At the r2SCAN's bands fitted to HSE06's (with spin-orbit coupling) level, InPSeZn in R3m shows a band gap used in the calculation (HSE06 with spin-orbit coupling) of 1.65 eV.
At the r²SCAN level, TaAl5 in P6322 shows a ratio of the second-largest to the largest principal plasma energy of 0.90, a solar absorptance of a flat surface of 41 %, a T_vis (daylight, 10 nm thick film) of 14 %, a Q_LSP (−ε′/ε″) at 633 nm of 0.00, an optical reflectivity at a wavelength of 633 nm of 55 % and an absolute reflectance anisotropy between polarizations at 633 nm of 3 points.
According to HSE06, barium azide (Ba(N3)2) in P2_1/m has a theoretical minimum direct band gap of 5.12 eV, a theoretical Eg (with SOC) of 5.12 eV, a crystal density of 3.18 g/cm^3 and a formation energy with respect to competing phases of 103 meV/atom. In the lab, it shows a density of 3.22 g/cm³.
According to r2SCAN+U, BaCaCrF7 in P2_1/c (remark: the magnetic order is undecided) has a max. atomic moment of 2.39 Bohr magnetons, a μ0M of 0.25 T and a min(E_non-FM) − EFM of 0.0 meV per magnetic atom.
At the r²SCAN level, LaP7 in P2_1/c shows a theoretical Kane energy EP of the lowest direct interband transition of 0.06 eV.
According to r2SCAN+DMFT at 600 K with no U on the anions, paramagnetic, at long wavelengths, O7Si2Ti2 in C2/m has a zero-frequency electronic refractive index n(0) within DMFT of 1.835.
At the r²SCAN level, As4Ge2Sr3 in P2_1/c shows an ε∞ of 9.73.
At the r²SCAN level, Co8Sn4Y3 in P6_3mc shows a volume of 17.1 A^3/atom.
According to an optimally tuned hybrid (PBE-based, with a spin-orbit correction), lanthanum zirconate (La2Zr2O7) in Fd-3m has a theoretical lowest direct band gap minus fundamental band gap from the optimally tuned hybrid of 0.00 eV.
According to r2SCAN+rVV10, Na2Bi4O7 in C2/c has a total magnetic moment per atom of 0.00 Bohr magnetons per atom.
At the Boltzmann equation in r2SCAN level, tetragonal chalcocite (copper(I) sulfide) shows a r2SCAN BTE coherent share of κ_lat at 300 K of 20.67 %, a κL,max/κL,min at 300 K (r2SCAN, BTE) of 1.34, a r2SCAN BTE phonon thermal conductivity κph in the direction of poorest heat conduction at 300 K of 0.89 W/(m·K), an average relative linewidth ⟨Γ/ω⟩ at 300 K from the r2SCAN phonon Boltzmann equation of 6.34 % and an average lattice thermal conductivity at 300 K from the Boltzmann transport equation with r2SCAN of 1.09 W/(m·K). Experimentally, Cu2S (phase not stated) has a thermal conductivity of 0.00418 W/(cm K) (293.2 K, electrical conductivity 370 S/cm).
According to HSE06, CaAl2O4 in Fd-3m has an aa component of the lattice thermal conductivity tensor at 300 K (phonon Boltzmann equation, DFT-HSE06) of 8.44 W/(m·K), a κL along b at 300 K (BTE, HSE06) of 8.44 W/(m·K), a HSE06 lattice thermal conductivity κ_lat in the c direction at 300 K from the phonon Boltzmann equation of 8.44 W/(m·K), a thermal-conductivity-weighted median phonon mean free path at 300 K from HSE06 BTE calculations of 20.6 nm, an average isotopically pure lattice thermal conductivity at 300 K (BTE, HSE06) of 8.47 W/(m·K) and a Γ_4ph/Γ_total of heat-carrying modes (300 K, BTE, HSE06) of 3.3 %.
According to HSE06, In3TeSe3 in C2/m has a theoretical minimum direct band gap of 1.05 eV.
At the vdW-DF-cx level, SSeTa5 in I4mm shows a ΔEf of -0.48 eV/atom.
According to r²SCAN, gadolinium orthogallate (GdGaO3) in Pnma has a crystal density of 8.11 g/cm^3, a formation energy with respect to competing phases of 24 meV/atom and a cohesion energy of 5.99 eV/atom.
At the r2SCAN, for the best-conducting or the mean polarisation level, Ge10Li8Pr7 in Cmmm (remark: above a zero of ε1 at 1.00 eV that is too damped to count) shows a lowest plasmon energy ħω_p (highest-conductivity or averaged polarization) of 14.24 eV.
At the AMSET without the carriers' screening of phonons (r2SCAN's bands fitted to HSE06's, with spin-orbit coupling) level, half-Heusler NiSbSc shows a polar optical phonon (POP) fraction of intrinsic electron scattering at 600 K of 97 %, a ratio of the maximum n-type power factor along the best axis to the worst-axis power factor at the same carrier concentration (AMSET, 600 K) of 1.0, an AMSET power factor at 600 K and optimal electron doping along the most favourable axis of 101.8 μW/(cm K²), a σ (AMSET, ne = 10¹⁹ cm⁻³, T = 600 K) of 122 S/cm and a μn from AMSET at 600 K and 10¹⁹ electrons/cm³ of 64 cm² V⁻¹ s⁻¹.
At the HSE06 level, Ag2Ga2Se3Te in C2 shows a theoretical band-gap energy of 1.37 eV.
At the r²SCAN level, the (11-1) face of double perovskite calcium magnesium tungstate shows a surface energy σ of 1.33 J m-2.
At the r²SCAN level, FPSrZn in P4/nmm shows a K0 of 66 GPa.
At the HSE06 level, Al2GeSe in I-42d shows a total magnetic moment per atom of 0.00 Bohr magnetons per atom.
According to HSE06, GePtTe in P2_13 has a minimum direct CB1–CB2 splitting near the CBM (HSE06, up to 5 eV) of 0.00 eV.
According to HSE06, SrSnI4 in C2/m has a volume of 48.8 A^3/atom.
At the r²SCAN level, Ga4In in Imma shows a crystal density of 6.55 g/cm^3, a formation energy with respect to competing phases of 141 meV/atom, a cohesion energy of 2.61 eV/atom and a DOS(EF) of 0.43 per eV per atom.